Simulation summary

Task: estimate the DFT-r2SCAN result for Sr3EuRhO6 in R-3c.
Answer: mean Bader charge (Sr) 1.58 e, mean Bader charge (Eu) 1.85 e, mean Bader charge (Rh) 1.23 e and mean Bader charge (O) -1.31 e